crystal & space group & method & V/N [A^3/atom] \\
\hline
AlIn2AsSb2 & No. 119 & DFT-PBEsol & 30.6 \\